In the lab, YAl3 (phase not stated) shows a density of 3.613 g/cm³ (X-ray density). r²SCAN gives L12 YAl3 in Pm-3m a density of 3.70 g/cm³, a cohesive energy of 4.17 eV/atom and a states at Fermi level of 0.275 per eV per atom.

r²SCAN gives a neutral N vacancy in Zr7TaN8 in Fm-3m a change of the net moment by a vacancy of 0.00 μB.

r2SCAN+rVV10 predicts that the (101) facet of tetragonal platinum sulfide (PtS) in No. 84 has a surface energy of 1.42 J/m2.

HSE gives Ag2CdGeTe4 in I-4 a calculated least direct gap of 0.81 eV and a calculated band gap with spin-orbit coupling of 0.56 eV.

r2SCAN+rVV10 predicts that Ce2Nd2O7 in Fd-3m has an energy of formation of -3.66 eV/atom.

r2SCAN+rVV10 predicts that BiRuSb14Te24 in Cm has an energy of formation of -0.13 eV/atom.

Experiment gives Ti2O3 (phase not stated) a band gap of 0.2 eV (semiconducting phase below 390 K). GW (G₀W₀@r2SCAN) gives Th2S3-type Ti2O3 (start: r²SCAN) a calculated band gap of 0.55 eV.

r²SCAN predicts that monoclinic hafnium molybdenum antimonide (HfMoSb4) in No. 8 has an energy of formation of -0.24 eV/atom.

r²SCAN predicts that Hf4TlN2 in Cmcm has a shear modulus of 91 GPa and a Young's modulus of 235 GPa.

HSE predicts that rhombohedral actinium tin iodide (Ac2SnI2) in No. 166 has a calculated least direct gap of 0.84 eV.

r²SCAN gives TiZn2Al in P4/mmm a calculated band gap of 0.00 eV.

the study of adsorption in HSE06 (starting from r2SCAN's structures) predicts that the (20-1) facet of monoclinic scandium cobalt silicide (Sc2CoSi2) in No. 12 has an adsorption energy of H by HSE06 of -0.353 eV, an adsorption energy of CO by HSE06 of -1.71 eV and an adsorption energy of H less that of CO by HSE06 of 1.35 eV.

r²SCAN predicts that orthorhombic magnesium hafnium iron nitride (Mg15Hf48FeN16) in No. 42 has a largest atomic moment of 2.67 μB, a magnetisation of 0.00 T, a size of the spin polarisation at Fermi level of 0.00 % and a lead of parallel spins over the best other order of -4 meV per magnetic atom.

r²SCAN predicts that the (10-14) facet of rhombohedral calcium yttrium bismuth oxide (Ca2YBiO6) in No. 146 (remark: may be polar) has a surface energy of 1.30 J/m2.

HSE gives rhombohedral Al4C3 in No. 166 a complexity factor of the electrons in HSE06 of 3.8, an electron mass in HSE06, in the lightest direction of 0.29 mₑ, an electron mass in HSE06, in the heaviest direction of 0.94 mₑ, a least vertical distance from the electrons' band to the next, near its edge, in HSE06 of 1.51 eV, an assured complexity factor of the electrons in HSE06 of 3.8 and an assured density-of-states mass of the electrons in HSE06 of 0.91 mₑ.

the study of a defect in HSE06 (with r2SCAN's lattice and size correction) predicts that a zinc interstitial defect (Zn_i) in triclinic scandium titanium oxide (Sc4Ti3O12) in No. 2 has a defect's donor level by HSE06, below the conduction-band bottom of 0.34 eV and a defect's deepest level by HSE06, from the nearer band edge of 1.13 eV.